Computed values

H-doped 180° (010) domain wall (H on the O site) in the polar orthorhombic Pca2_1 phase of Hf0.5Zr0.5O2, wall propagation by O passage through the cation plane, tetragonal mode flipped with zero polar-layer shift (local Pbca stacking), (001)-layered cations, defect charge +1, 3-fold O site at (0.25, 0.75, 0.25) of the nonpolar prototype cell, areal defect density 1/(53 Å²); PBEsol on r2SCAN+rVV10 geometries (remark: not checked against measurements); pristine-wall migration barrier for the same area of wall 0.729 eV
melt-quenched amorphous InGaZnO4 (quench rate 3 K/ps), In atom (bonded to 5 O at 2.06 to 2.30 Å), defect-free quenched configuration #2; r²SCAN (remark: such values missed their lab check, which had only other elements; a learned potential made the glass); C_Q(¹¹⁵In) -279 MHz; EFG tensor asymmetry 0.39
SiOCH model surface of methylated a-SiO2 (2.8 Si-CH3/nm², 1.4 OH/nm²), reaction pyrrole → NC4H4* + H* (by N-H scission, opening one of the surface's Si-O bonds), cell footprint 1.45 nm²; HSE06-D3(BJ)//r2SCAN+rVV10 (remark: r2SCAN+rVV10 missed its lab check on barriers; one patch of a glass that a learned potential made; the slab may have a lower form); barrier height measured from the adsorbed state 2.17 eV; ΔE‡ relative to the separated reactants 1.42 eV
gas-phase InCl2⁺ production via e⁻ + InCl2(NSi2H6) → InCl2⁺ + NSi2H6 + 2e⁻; ωB97M-V//ωB97X-D3(BJ) (remark: not checked against measurements); thermochemical threshold Eth(0 K) 11.31 eV
loss of one F atom from adsorbed AlHF2 to the Ir(111) surface, leaving AlHF* and F*; harmonic transition-state theory on r2SCAN+rVV10//rev-vdW-DF2 (remark: the same calculation in rev-vdW-DF2 missed its lab check on barriers; the barrier may be too low, as DFT didn't follow the whole path; the barrier may be far too high, as the path may not begin at the reactant's lowest pose); common logarithm of the reaction probability per molecule striking the surface from the gas at 300 °C -0.7
hydroxylated wurtzite ZnO(0001) (5.6 bridging OH/nm²), C atom (in C2H3O2; bonded to 3 H and C) of reacted acetic acid (split into C2H3O2 (on Zn) and H (on O)), adsorption density 0.92 nm⁻²; r2SCAN ΔSCF on r2SCAN+rVV10 geometries (remark: the slab has an unscreened polarization field; the slab's own field lowers the top's lines by roughly 0.2 eV against the substrate's; other products may be lower); C 1s binding energy (referenced to the vacuum level of the adsorbate-free surface, calibrated to one measured line) 289.03 eV
gas-phase reaction cyclo[C(CH3)CH2CH2CH2CH2CH] → cyclo[C(CH3)CHCH2CH2CHCH] + H2; transition-state theory on ωB97M(2)//PBE0-D3(BJ) with Lindemann falloff (remark: the same calculation in ωB97M-V missed its lab check on main-group rates); log10 of the rate constant in s⁻¹ at 300 °C in 100 Pa of N2 -11.4
Hf(OtBu)4 adsorbed on Ru(0001), with a full layer of H in fcc hollows, molecularly adsorbed at 0.63 per nm²; r2SCAN+rVV10; shortest nonbonded H···Ru distance between adsorbate H and surface Ru 3.21 Å
amorphous multicomponent oxide with In, Ga and Zn cations in a mole ratio of 3:1:2, In atom (with a share of the trapped electrons; neighbours O at 2.11, 2.15, 2.16, 2.28 and 2.41 Å; nearest metal In at 2.98 Å; 2.26 Å from the defect) at an O vacancy holding one H (charge -1; as H on metal; the missing O was bonded to 4 In; nearest metals In at 1.9 Å, In at 2.0 Å, In at 2.3 Å, In at 2.3 Å and Ga at 3.5 Å); HSE06 ΔSCF on r2SCAN geometries (remark: not checked against measurements; a learned potential made the glass; metals trap two of the electrons, and in HSE06 such forms are almost never as stable as charge +1; without the cell's charged background, about 0.2 eV higher per unit of positive charge); In 3d BE shift vs. mean In BE of the defect-free film -0.23 eV
V_O near the a-Al2O3/a-InGaZnO4 interface, 6.4 Å from interface 1 on the amorphous InGaZnO4 side; TASK (remark: one site in one model; the glass itself may hold the carrier; the defect moves or rebonds away from this site; a lower structure may be missing; the same calculation in HSE06 missed its lab check); +2/0 CTL referenced to the VBM of amorphous InGaZnO4 2.47 eV
H-terminated Ge(110) (apart from the reaction site), band of the rock of SiH2 bonded to Ge and Si (mixed with the rock of SiH3 bonded to Si; one mode per cell) at the reacting site after the step Si2H6(g) → Si2H5* + H* (at two bonded surface atoms (bare Ge and bare Ge)), cell covering 1.4 square nanometres; rev-vdW-DF2 (remark: the product may have lower forms; less sure, as it couples to atoms that were held); harmonic vibrational frequency 307 cm^-1
gaseous MoHCl4, name: tetrachlorohydridomolybdenum; ωB97X-D3(BJ); d(Mo–H) 1.639 Å; center-to-ligand d_min(Mo–Cl) 2.212 Å; longest Mo(center)–Cl(ligand) distance 2.261 Å; Cl-Mo-Cl bond angle (min.) 98 degrees; maximum Cl-Mo-Cl angle 146 degrees; min ∠Cl-Mo-H 73 degrees